First-principles data

PET-OMat-S (machine-learned potential) gives Sn2HfTiO6 (I4mm) (at 8 GPa) an atomic volume of 12.8 Å3/atom.